Simulation summary

PBEsol run on ScNiZn4 (space group Pmma), La substituting for Sc, 1 in 4 finished: electronic density of states near the Fermi level (within about 0.4 eV) = 0.515 states/eV per atom
HSE06+D3(BJ) run on TaWS4 (space group Pmmn, no. 59), neutral Ta(W) defect, 24 atoms/cell finished: electronic density of states near the Fermi level (within about 0.4 eV) = 0.339 states/eV per atom